interstitial F at the coincidence interface of C54 TiSi2(001) with Ta-terminated WC-type TaN(0001), one solute atom per 1.38 nm², matched at 7:19 surface cells, rotated by 4.2°, TaN strained by -1.2% and -1.8%, with a the shortest axis and c the longest by r²SCAN (remark: not checked against measurements; an idealized interface, with no sites tried inside the TaN; the host has moments that may be an artifact; the conductor would break within itself first) → surface segregation energy of an interstitial solute from bulk TiSi2 onto the TaN fracture surface (< 0 when bound) -4.94 eV